Calculated properties

Task: estimate the MACE-MPA-0 (machine-learned potential) result for orthorhombic CaCuO2 (No. 65) (biaxially strained by -3% in the (010) plane).
Answer: strain energy per atom 20.64 meV per atom and half-trace of the in-plane stress tensor (compression negative) -9.577 GPa